DFT results

## Cu3Au-type CrPt$_{3}$, Ta incorporated on the Cr sublattice (Ta$_{\mathrm{Cr}}$), 1 in 8
r²SCAN-L results
remark: doubtful: it includes the strain energy of another functional's geometry
substitution energy E$_{sub}$: -2.09 eV

## SrLaY$_{2}$Co [P2/m, #10], Zr incorporated on the La sublattice (Zr$_{\mathrm{La}}$), 1 in 6
PET-MAD-S 1.6 (machine-learned potential) results
substitution energy E$_{sub}$: 0.52 eV

## Sb$_{2}$AsS$_{2}$ [C2/m, #12], W incorporated on the As sublattice (W$_{\mathrm{As}}$), 1 in 6
HSE06+D3(BJ) results
remark: doubtful: it includes the strain energy of another functional's geometry
substitution energy E$_{sub}$: 3.64 eV

## Ru$_{2}$NiCuAl$_{4}$ [Cm, #8], Co incorporated on the Ni sublattice (Co$_{\mathrm{Ni}}$), 1 in 4
r²SCAN+rVV10 results
remark: doubtful: it includes the strain energy of another functional's geometry
substitution energy E$_{sub}$: 0.36 eV

## Pt3Ni3Ge2Si4 [Pmm2], Al substituting for Si (site 3 of 4), 1 in 16
PET-OMat-S (machine-learned potential) results
substitution energy E$_{sub}$: -0.59 eV

## SbTe$_{5}$ [P2/m, #10], Sn incorporated on the Sb sublattice (Sn$_{\mathrm{Sb}}$), 1 in 4
MS-B86bl results
remark: doubtful: it includes the strain energy of another functional's geometry
substitution energy E$_{sub}$: -0.29 eV

## TiMoN$_{2}$ [P6$_{3}$/mmc, #194], Nb incorporated on the Mo sublattice (Nb$_{\mathrm{Mo}}$), 1 in 8
PBEsol results
substitution energy E$_{sub}$: -1.35 eV

## β-Nb2C [P-31m], Mn substituting for Nb, 1 in 18
LDA results
remark: doubtful: it includes the strain energy of another functional's geometry
substitution energy E$_{sub}$: 1.49 eV

## vanadium metal [Im-3m, #229], Pd at a substitutional site (Pd$_{\mathrm{V}}$), 1 in 32
PET-OMat-S (machine-learned potential) results
substitution energy E$_{sub}$: -1.00 eV

## ordered Zr$_{2}$CTe$_{0.5}$Se$_{0.5}$ [P-6m2, #187], Hf incorporated on the Zr sublattice (Hf$_{\mathrm{Zr}}$) (site 1 of 2), 1 in 16
r²SCAN+SOC results
remark: doubtful: it includes the strain energy of another functional's geometry
substitution energy E$_{sub}$: 0.19 eV

## thortveitite-type In2Ge2O7 [C2/m], Pt substituting for Ge, 1 in 6
PET-OMAD-S (machine-learned potential) results
substitution energy E$_{sub}$: 5.94 eV

## ordered Sr$_{0.7}$Ca$_{0.3}$ [P-1, #2], Ba incorporated on the Sr sublattice (Ba$_{\mathrm{Sr}}$) (site 2 of 4), 1 in 21
r2SCAN results
substitution energy E$_{sub}$: 0.06 eV